Computed values

r²SCAN predicts that BN [P63/mmc] has a shear modulus of 92 GPa and a Young's modulus of 224 GPa. In experiments on it, the Young's modulus is 33.73 GPa (α, ceramic, 298 K, hot-pressed, perpendicular to pressing direction). In experiments on BN (cubic, F-43m), the shear modulus is 405 GPa (polycrystal, 298 K).
r²SCAN predicts that ZrFe3Co3Ga6 [P-1] has a shear modulus of 77 GPa and a Young's modulus of 194 GPa.
r²SCAN predicts that Sc3Ga5O12 [Ia-3d] has a shear modulus of 86 GPa and a Young's modulus of 223 GPa.
r2SCAN+rVV10 predicts that Ba3SnN [P63/mmc] has a shear modulus of 9 GPa and a Young's modulus of 25 GPa.
r²SCAN predicts that IrB3 [P63/mmc] has a shear modulus of 136 GPa and a Young's modulus of 354 GPa.
r²SCAN gives GdPdZn2 [Cmcm] a shear modulus of 27 GPa and a Young's modulus of 73 GPa.
r²SCAN predicts that CaMg3O4 [Cmmm] has a shear modulus of 108 GPa and a Young's modulus of 262 GPa.
r2SCAN+rVV10 gives In2O3 [Pbcn] a shear modulus of 76 GPa and a Young's modulus of 201 GPa. Measurements on In2O3 (phase not stated) find a Young's modulus of 160.03 GPa (film, 298 K, crystallised by plasma bombardment at -800 V bias, on glass, 30 nm indentation depth, nanoindentation).
r2SCAN+U+rVV10 gives LiVSi2O6 pyroxene a shear modulus of 73 GPa and a Young's modulus of 186 GPa.
r2SCAN+rVV10 predicts that NbW4 [C2/m] has a shear modulus of 137.1 GPa and a Young's modulus of 356 GPa.
r²SCAN gives ZrTiCu [I4mm] a shear modulus of 53 GPa and a Young's modulus of 138 GPa.
r2SCAN+rVV10 predicts that AgVAs2S6 [P1] has a shear modulus of 18 GPa and a Young's modulus of 46 GPa.
r²SCAN predicts that Ti2Fe4Al3 [P-3m1] has a shear modulus of 100 GPa and a Young's modulus of 247 GPa.
r²SCAN predicts that Nb2FeCo3 [P63/mmc] has a shear modulus of 73 GPa and a Young's modulus of 193 GPa.
r2SCAN+U+rVV10 gives ScV2O6 [Cm] a shear modulus of 31 GPa and a Young's modulus of 78 GPa.
r2SCAN+U predicts that CoMnV4O12 [C2/m] has a shear modulus of 42 GPa and a Young's modulus of 103 GPa.
r²SCAN gives LaAl4 [I4/mmm] a shear modulus of 29 GPa and a Young's modulus of 77 GPa.
r²SCAN gives Ba2MgF6 [I4/mmm] a shear modulus of 37 GPa and a Young's modulus of 94 GPa.
r2SCAN+rVV10 predicts that Mg(NH3)2Cl2 [Imma] has a shear modulus of 12 GPa and a Young's modulus of 31 GPa.
r²SCAN predicts that TiMoRe2 [Fm-3m] has a shear modulus of 146 GPa and a Young's modulus of 376 GPa.
r²SCAN gives MnRhSi [Pnma] a shear modulus of 77 GPa and a Young's modulus of 198 GPa.
r2SCAN+rVV10 gives anti-K2NiF4-type Ca4Sb2O a shear modulus of 38 GPa and a Young's modulus of 92.7 GPa.
r²SCAN predicts that paraelectric BaAl2O4 has a shear modulus of 40 GPa and a Young's modulus of 105 GPa.
r²SCAN gives MgGa2SnN4 [I-42m] a shear modulus of 84 GPa and a Young's modulus of 215 GPa.
r²SCAN gives fluorite-type ScH2 [Fm-3m] a shear modulus of 73 GPa and a Young's modulus of 177 GPa.
r2SCAN+rVV10 gives LiBeAs [P4/nmm] a shear modulus of 39 GPa and a Young's modulus of 95 GPa.
r²SCAN predicts that pyrite-type OsS2 has a shear modulus of 152 GPa and a Young's modulus of 366 GPa.
r2SCAN+U predicts that ilmenite-type NiMnO3 [R-3] has a shear modulus of 109 GPa and a Young's modulus of 277 GPa.
r²SCAN predicts that HfV2B2 [I4/mmm] has a shear modulus of 143.2 GPa and a Young's modulus of 355 GPa.
r²SCAN predicts that MgIn2GeN4 [Pc] has a shear modulus of 73 GPa and a Young's modulus of 188 GPa.
r²SCAN gives LiAlTiO4 [P4322] a shear modulus of 92 GPa and a Young's modulus of 230 GPa.
r²SCAN predicts that Ba3ZrNb2O9 [P63/mmc] has a shear modulus of 73 GPa and a Young's modulus of 187 GPa.